Compound, Space group, System, Functional, Remark, Result
(2×1) Ge(100) with one hydrogen atom chemisorbed on each atom of the surface dimers, -, "etch step (*Ge)2(*GeH)GeH + H2(g) → (*Ge)2GeH2 + *GeH2 (H2 breaking the Ge-Ge dimer bond), supercell cross-section 1.28 nm²", rev-vdW-DF2//r2SCAN+rVV10, r2SCAN+rVV10 missed its lab check on barriers, activation barrier (from the adsorbed state) 1.83 eV; transition-state energy (relative to the separated reactants) 1.81 eV; reverse barrier 1.72 eV
rutile O2Ti, -, "missing O atom (V_O), charge 0, spin 1, about C1 symmetry, nucleus: O with 3 Ti at 1.75 to 2.03 Å, 5.78 Å from the atom with the most spin", PBEsol on HSE06 geometries, -, isotropic ¹⁷O hyperfine coupling a 1.96 MHz; axial ¹⁷O hyperfine coupling b (A∥ = a + 2b) -0.72 MHz; quadrupole coupling eQVzz/h of ¹⁷O 1.09 MHz; net spin on the atom (in its Voronoi cell) 0.011 electrons
"Si(001)-(2×1), bare except at the reaction site", -, "reaction Cl* + H* → HCl(g) (recombinative desorption) at facing atoms of two dimer rows (Ge-Cl and Ge-H), periodic surface cell, 2.36 nm²", transition-state theory on RPBE//r2SCAN+rVV10, "r2SCAN+rVV10 missed its lab check on barriers; a state with two lone dangling bonds may have a lower, spin-polarized form; the products lie above the transition state", log10 of the rate constant of crossing the barrier in s⁻¹ (400 °C) 5.6; log10 of the rate constant of crossing the barrier in s⁻¹ (600 °C) 7.4; log10 of the rate constant of crossing the barrier in s⁻¹ (800 °C) 8.5; log10 of the rate constant of crossing the barrier in s⁻¹ (1000 °C) 9.3
amorphous WO3 with 4.1 OH per nm² (a model of tungsten's native oxide), -, "reaction O-H* + RuO4 → O* and (RuO4·H)*, 1.46 nm² cell", r2SCAN+rVV10, this method missed its lab check on barriers; one patch of a glass that a learned potential made, activation barrier (from the adsorbed state) 1.24 eV; transition-state energy (relative to the separated reactants) 0.55 eV
"monoclinic (P21/c) HfO2 with Zr on 75% of the cation sites, with the dopants filling adjacent cation planes in turn, normal to the polar phase's b axis", -, "stress-free, Zr24Hf8O64 cell", LDA, -, shortest edge of the pseudocubic cell 5.076 Å; middle edge of the pseudocubic cell 5.171 Å; longest edge of the pseudocubic cell 5.233 Å
Sc_W in free-standing monolayer 2H-WSe2, -, -, r2SCAN+rVV10 + spin-orbit coupling, such values missed their lab check, transition level above valence band (+1/0) -0.28 eV; transition level below conduction band (+1/0) 1.69 eV; transition level relative to the vacuum level (+1/0) -5.37 eV; transition level above valence band (0/-1) 0.55 eV; transition level below conduction band (0/-1) 0.86 eV; transition level relative to the vacuum level (0/-1) -4.54 eV
zinc-blende InP, F-43m, "antisite P on the In sublattice (P_In), ground-state configuration in each charge state", r²SCAN, -, transition level above valence band (+2/+1) 0.69 eV; pressure coefficient of the transition level's height above the valence band (+2/+1) 16 meV/GPa; pressure coefficient of the transition level's depth below the conduction band (+2/+1) 70 meV/GPa
gaseous Pd(acac)2⁺, -, "doublet, cation of: bis(acetylacetonato)palladium", ωB97X-D3(BJ), -, Hirshfeld charge on the Pd atom 0.70 e; least positive Hirshfeld charge on one acetylacetonato ligand -0.11 e; most positive Hirshfeld charge on one acetylacetonato ligand 0.41 e; Hirshfeld spin population on the Pd atom 0.05; lowest Hirshfeld spin population on one acetylacetonato ligand 0.01; highest Hirshfeld spin population on one acetylacetonato ligand 0.93
beta-Si3N4, P63/m, "Ca on Si's site, charge -2, no free-carrier scattering, 1e20 defects/cm³", HSE06 (partly with r2SCAN force constants) + T-matrix and Boltzmann transport, the same calculation in r2SCAN missed its lab check on dopants that give free carriers; this method makes the pure crystal's conductivity far too high, mean phonon-defect scattering rate from the mass change alone (2 THz) 0.024 ns⁻¹; mean phonon-defect scattering rate from the mass change alone (3 THz) 0.17 ns⁻¹; mean phonon-defect scattering rate from the mass change alone (4 THz) 0.46 ns⁻¹; mean phonon-defect scattering rate from the mass change alone (6 THz) 3.8 ns⁻¹; mean phonon-defect scattering rate from the mass change alone (8 THz) 11 ns⁻¹; mean phonon-defect scattering rate from the mass change alone (12 THz) 11 ns⁻¹
atomic O adlayer on Si-terminated NiSi2(111), -, cell cross-section 1.15 nm^2, rev-vdW-DF2, not checked against measurements; the surface itself rearranges; lies above a mixture of thinner and denser layers in rev-vdW-DF2, "mean formation energy per adsorbate (5.2 per nm², against O2(g)) -2.67 eV; mean formation energy per adsorbate (7.8 per nm², against O2(g)) -2.85 eV"
amorphous HfO2 with 6.7 OH per 100 Å² of surface, -, "reaction O-H* + Ru(EtCp)2 → O-Ru(EtCp)* + EtCpH (Ru(EtCp)2 = bis(ethylcyclopentadienyl)ruthenium) at a full inhibitor layer of trimethoxy(propyl)silane (bound by Si(nPr)(OMe)3 + H* → SiC5H13O2* + CH4O; 2.5 per nm²), less one molecule per cell,, simulation cell cross-section 1.19 nm²", ωB97M-V//r2SCAN+rVV10, "not checked against measurements; a surface atom is drawn up, over an unknown barrier; one patch of a glass that a learned potential made; the separated products may be too high", reaction energy (from the separated reactants to the separated products) 3.29 eV
clean amorphous InGaZnO4 with adsorbed HF, -, "intact molecule, surface coverage 0.86 nm^-2", r2SCAN+rVV10, "not checked against measurements; one small patch, and a learned potential made the glass; at best metastable, as a reacted form is lower in r2SCAN+rVV10", adsorption energy (negative if bound) -0.91 eV
gas-phase reaction Si(NEtMe)(OMe)3 → Si(OMe)3 + NEtMe, -, -, PBE0-D3(BJ), not checked against measurements, bond dissociation enthalpy at 298 K 404.2 kJ/mol; reaction entropy at 298 K and 1 bar 204 J/(mol K)
"strontium- and zirconium-codoped wurtzite GaN, with 8.33% and 8.33% of cation sites occupied, respectively", -, "no applied stress, one SQS realization with cell contents Ga40Sr4Zr4N48", r2SCAN+rVV10, -, effective coordination number of Ga 3.9; mean bond length of Ga 1.957 Å; effective coordination number of Sr 4.0; mean bond length of Sr 2.396 Å; effective coordination number of Zr 4.1; mean bond length of Zr 2.082 Å
gaseous SiOF, -, name: fluorooxosilicon, ωB97M-V//ωB97X-D3(BJ), -, change in the cation's energy on relaxing from the neutral's geometry -0.87 eV; change in the anion's energy on relaxing from the neutral's geometry -0.31 eV
"vacancy-compensated Mg-doped Pca2₁ ZrO2, Mg on 3.12% of cation sites and vacancies on 1.56% of O sites", -, "(001) thin film, in-plane biaxial strain -1%, one Zr31MgO63 quasirandom supercell, homogeneous ferroelectric switching with the path passing through the tetragonal polymorph", PBEsol, not checked against measurements, "switching barrier 31.3 meV per formula unit; energy of the reversed state relative to the start, with the dopants left in place 7.9 meV per formula unit; spontaneous polarization (half the charge switched along c) 53.1 μC/cm²"